Simulation summary

formula; symmetry; case; functional; remark; ionization energy [eV]
Cd2PCl (11-20); R3m; 4.3 Å film; DFT (PBEsol); -; 5.74
baddeleyite-type NbNO (010); -; 7.5 Å film; DFT (PBEsol); -; 3.14
LiAgCl2; R-3m; (11-20) surface, 3.7 Å film; DFT (PBEsol); -; 7.14
anatase-type zirconium dioxide (001); I4_1/amd; 13.5 Å film; SCAN; -; 6.19
zinc blende aluminium phosphide (110); F-43m; 11.6 Å film; r2SCAN meta-GGA; -; 6.02
HfSnS4 (110); Imma; 7.7 Å film; DFT (PBE); -; 6.30
tungsten diselenide (WSe2); -; two-dimensional crystal; DFT (PBEsol); -; 5.14
Mg5SSe3Te (100); Imm2; 6.4 Å film; TPSS; -; 5.38
ScSbSeTe2; -; neutral tellurium antisite on the selenium site in a sheet, 35-atom cell; HSEsol; doubtful; 5.48
lead selenite (PbSeO3); P2_1/m; two-dimensional crystal, 1 layer; PBE0@PBE; -; 7.20
arsenic selenide (As2Se3); C2/m; two-dimensional crystal, 2 layers; HSE06@PBE; -; 5.44
RbNaF2 (110); P4/mmm; 13.2 Å film; DFT (PBEsol); -; 5.63